{"compound": "Rh2CuGe", "space_group": "Fm-3m", "system": "neutral N at an interstitial site (N(i)), 32-atom cell, μ_i = μ_i(pure element)", "method": "OFR2", "remark": "doubtful: it includes the strain energy of another functional's geometry", "energy of formation [eV]": 2.67}